formula & space group & case & method & remark & result & expt. \\
\hline
AlIn$_{2}$Sb$_{3}$ & P3m1, trigonal & uniaxially strained by -2% along [11$\bar{2}$0] & DFT-LDA & - & a 4.471 angstrom; unit cell dimension c 10.96 angstrom; D$_{calc}$ 5.522 g/cm^3; mean NN distance 2.696 angstrom; shortest In–X distance (X in the first shell) 2.745 angstrom; maximum first-shell bond length around indium 2.783 angstrom & - \\
Heusler Ni$_{2}$MnSi & - & - & r²SCAN & - & V/N 11 Å^3/atom & - \\
Ga3V3As8 & P-6 & - & SevenNet-0 (machine-learned potential) & - & c$_{44}$ 10.79 GPa & - \\
MoTiSi & P$\bar{6}$2m, hexagonal & - & r²SCAN & - & density of states within about 0.2 eV of the Fermi energy 0.841 states/eV per atom & - \\
Sn$_{2}$GeSeTe$_{2}$ & P3m1, trigonal & - & PBE0@PBE & - & calculated lowest direct band-gap energy E$_{dir}$ 1.124 eV & - \\
La3CeO4 & Amm2 & at 15 GPa & r²SCAN & - & calculated bandgap energy 0.2 eV & - \\
KEuAg2As2 & P-3m1 & - & GGA-PBEsol & - & D$_{calc}$ 6.304 g/cm^3; mean NN distance 2.810 angstrom; a 4.438 angstrom; unit cell dimension c 8.596 angstrom; average distance from the Ag site to its 3 nearest neighbors 2.571 angstrom & - \\
YCuCoP2 & I-4m2 & -4.5% uniaxial strain along [001], other dimensions held & GGA-PBE & - & mean NN distance 2.398 angstrom; shortest Y–X distance (X in the first shell) 2.954 angstrom; maximum first-shell bond length around yttrium 3.010 angstrom & - \\
aluminum nitride & - & lattice fixed to that of GaN & r²SCAN & - & calculated bandgap energy 4.1 eV & unstrained AlN (wurtzite, P63mc): band gap = 5.9 eV (300 K) \\
SnSb2Te4 & - & sheet & HSE & doubtful: the step to a band edge, which was taken from another method's bands, may not hold here & ionization potential (IP) 4.9 eV & - \\
Pb$_{2}$KPF$_{2}$ & P$\bar{6}$m2, hexagonal & at 2 gigapascals & PW91 & - & V/N 22 Å^3/atom & - \\
SnHfS$_{4}$ & Cmmm, orthorhombic & at 3 gigapascals & MACE-MPA-0 (machine-learned potential) & - & V/N 22 Å^3/atom & - \\